When the band of the antisymmetric C-H stretch of CH3 bonded to N (the lower in wavenumber of 2 such; 7 modes per cell) at the reacting site after the step Mg-O-H* + Hf(NMe2)4 → Mg-O-Hf(NMe2)3* + HNMe2 (earlier: MgCp2 binds at O-H and loses Cp as CpH, then H2O replaces the grafted group's Cp with OH, releasing CpH) on OH-terminated α-cristobalite SiO2(101) with 4.9 single Si-OH groups per nm² (lateral cell size 1.6 nm²) is calculated with DFT-PBEsol (remark: the product may have lower forms), the average length of the bonds undergoing the stretching vibration is 1.111 Å.